Zr3Se3S2Te in P1, no. 1 by HSE06 => calculated Eg (direct) 1.558 eV